{"compound": "(001)-oriented ferroelectric PbZr0.5Ti0.5O3 film (P4mm) sandwiched between short-circuited rhodium-terminated RhAl(001) electrodes", "system": "16 cation planes thick, ending in (Zr,Ti)O2 below and PbO above, ordered alloy, CsCl-type RhAl strained to fit the film, abrupt single-domain model", "method": "r2SCAN+rVV10", "remark": "not checked against measurements; the electrode is strained by up to 5.2%", "energy difference between the polarities (polarized up minus down) [J/m²]": -0.39, "voltage on the top electrode that makes both polarities equally stable (to first order) [V]": 0.26}